Simulation summary

Formula  Space group  Theory  G [GPa]  E [GPa]  Poisson's ratio (μ)  Density ρ [g/cm³]  Hydrostatic bulk modulus [GPa]  Elastic anisotropy (universal index)  experiment
defect chalcopyrite CdGa₂Te₄  -  r²SCAN+rVV10  18.3  46.5  0.27  5.66  33.1  1.0  density 5.63 g/cm³ (thiogallate type, directly measured density)
Nb₅Ni  Cmmm, No. 65  r²SCAN  53.2  145  0.37  8.64  182  0.31  -
Ni₆CuZn  P6̄m2, No. 187  r²SCAN  76.6  204  0.33  9.19  197  0.35  -
Ti₈ON₇  Fm3̄m, No. 225  r²SCAN  186  458  0.23  5.41  284  0.10  -
Ba₂Sr₃Ca₄  C2/m, No. 12  r²SCAN  5.3  14.0  0.31  2.47  12.6  6.0  -
YZrCu4Si4  P4/mmm  r²SCAN  81.2  204  0.26  6.10  139  0.16  -
Pd5AuSb  P4/mmm  r²SCAN  41.8  115  0.38  11.8  155  1.0  -
Ti₂Sn₃O₁₀  Cmm2, No. 35  r²SCAN  105  271  0.29  5.93  215  1.5  -